## gaseous SiMeBr3⁺, doublet, cation of: tribromo(methyl)silane
ωB97X-D3(BJ) results
zero-point energy: 1.118 eV
lowest harmonic wavenumber: 89 cm-1
highest harmonic wavenumber: 3173 cm-1

## gaseous BCl2(OPh), name: dichloro(phenoxy)borane
ωB97X-D3(BJ) results
zero-point energy: 2.812 eV

## gaseous SiPh(OMe)2, name: dimethoxo(phenyl)silicon
ωB97X-D3(BJ) results
zero-point energy: 4.831 eV

## gaseous Ru(CO)4(NMe3), name: tetracarbonyl(trimethylamine)ruthenium
ωB97X-D3(BJ) results
zero-point energy: 4.308 eV

## gaseous Ti(OMe)3⁻, singlet, anion of: trimethoxotitanium
ωB97X-D3(BJ) results
remark: more diffuse functions might bind the anion more
zero-point energy: 3.315 eV

## gaseous Sc(MeCp)⁻, doublet, anion of: (methylcyclopentadienyl)scandium
ωB97X-D3(BJ) results
zero-point energy: 3.015 eV

## gaseous Au(N2)⁺, singlet, rearranged, cation of: (dinitrogen)gold
ωB97X-D3(BJ) results
zero-point energy: 0.197 eV

## gaseous HfI2⁻, doublet, anion of: hafnium diiodide
ωB97X-D3(BJ) results
zero-point energy: 0.025 eV